Calculated properties

* Pb2TiHfO6 (space group Pmm2), neutral O interstitial, 30-atom cell: DFT-PBE computed largest spacing between adjacent energy levels near the Fermi level 1.415 eV, computed energy gap between occupied and unoccupied states 1.415 eV